First-principles data

amorphous InGaZnO4, In atom (with a share of the trapped electrons; neighbours O at 2.13, 2.26, 2.32, 2.33 and 2.60 Å; nearest metal In at 2.93 Å; 2.01 Å from the defect) at an O vacancy holding one H (charge -1; as H on metal; the missing O was bonded to 2 In, 1 Ga and 1 Zn; nearest metals In at 1.6 Å, In at 2.0 Å, Zn at 2.2 Å, Ga at 3.3 Å and Ga at 3.4 Å) | r2SCAN meta-GGA (remark: such values missed their lab check, which had only other elements; a learned potential made the glass; metals trap two of the electrons, and in HSE06 such forms are almost never as stable as charge +1) | ¹¹⁵In nuclear quadrupole coupling constant (C_Q) -271 MHz | asymmetry parameter of the nuclear quadrupole interaction 0.82